the Al–I scission reaction Al(C5H7O2)I2* → Al(C5H7O2)I* + I* (C5H7O2 = acac) on Al/Sc-terminated Al₃Sc(111) (acac: acetylacetonate) was studied in harmonic transition-state theory on optB88-vdW//rev-vdW-DF2 (remark: the same calculation in rev-vdW-DF2 missed its lab check on barriers), where its log10 k_fwd (s⁻¹) at 200 °C equals 10.9, its log10 k_fwd (s⁻¹) at 300 °C equals 11.2, its log10 k_fwd (s⁻¹) at 400 °C equals 11.4, its log10 kb (s⁻¹ per site, unit coverages) at 300 °C equals 10.8 and its log10 of the probability of reaction per surface impingement from the gas at 300 °C equals 0.0. the reaction Mo(NH2)(HF)F* → Mo(NH2)F* + HF* on Mo/N-terminated β-Mo2N(001) was studied in optB88-vdW//rev-vdW-DF2 (remark: this method puts whole depositions too far uphill), where its ΔEr (each adsorbed species calculated separately) equals -0.01 eV. Within r2SCAN+rVV10, a lone Br atom on a substrate-free monolayer of hexagonal BN with one vacant B site (remark: the atom probably desorbs more easily than it passes) is found to have a zero-point correction to the barrier to pass through the sheet from where it lands of 0.01 eV. An ordered monolayer of the alcohol C8H18O (R-OH → RO* + ½ H2, R = octyl) on clean Cu(111) single-crystal surface was studied in rev-vdW-DF2 (remark: this kind of calculation missed its lab check), where its surface density that minimises the energy per adsorbed molecule (3.64, 4.55 and 5.21 compared) equals 3.64 molecules/nm². a short-circuited VN(001)/PbTiO₃(001)/VN(001) heterostructure with PbTiO₃ in the tetragonal P4mm phase (17 cation planes thick, ending in TiO2, rock-salt VN strained to fit the film, abrupt single-domain model, planes counted from the interface that the polarization points away from) was studied in r2SCAN+rVV10 (remark: not checked against measurements; the electrode is strained by up to 5.3%), where its layer-averaged cation Bader charge (cation layer 1) equals 2.27 e, its layer-averaged cation Bader charge (cation layer 2) equals 1.44 e, its layer-averaged cation Bader charge (cation layer 3) equals 2.30 e, its layer-averaged cation Bader charge (cation layer 4) equals 1.43 e, its layer-averaged cation Bader charge (cation layer 5) equals 2.30 e and its layer-averaged cation Bader charge (cation layer 6) equals 1.43 e. the aqueous conversion of [In(NH3)(H2O)5]³⁺ (octahedral, singlet) to [In(NH3)(H2O)6]³⁺ (pentagonal bipyramidal, singlet) (balanced by liquid water) was studied in LC-ωPBE-D3(BJ)/SMD//B3LYP-D4 with no outer waters (remark: not checked against measurements), where its standard-state Gibbs free energy change (25 °C) equals 25.6 kJ/mol. Within PBEsol ΔSCF on r2SCAN+rVV10 geometries, a Si atom (in CH3Cl2Si; bonded to C and 2 Cl, and to Ni of the surface) of reacted SiMeCl3 (split into CH3Cl2Si (on Ni) and Cl (on Al and Ni)) on NiAl(110) (clean surface) (coverage 1.08 per nm²) (remark: not checked against measurements; other products may be lower) is found to have a core-level Si 2p3/2 binding-energy shift (relative to Si bonded to C and 3 Cl in gaseous SiMeCl3, after adding the adsorbate-free surface's work function) of -3.13 eV. Within HISS, Li on Zr's site in monoclinic ZrO2 (P21/c) (net spin 1 μB at charge -2 and 0 μB at charge -3) (remark: one charge is never the lowest (negative U); the host also self-traps holes; such barriers missed their lab check, and real ones can be far lower) is found to have an activation barrier for capture of a hole at charge -3, Marcus model of 0.01 eV.